Calculated properties

With r2SCAN+rVV10, we obtain for the neutral bromine vacancy (Vac$_{Br}$) (next to 3 V) in a sheet of CdV$_2$Br$_6$ (27-atom supercell) (remark: not the ground state) a net μ$_{spin}$ per cell of 19 μB and a maximum local spin moment of 2.824 μB.

Calculations on the (001) surface plane of AlCu$_2$ in Cmcm (film 4.2 angstroms in thickness) with PBEsol yield a specific surface energy of 1.4 J m-2.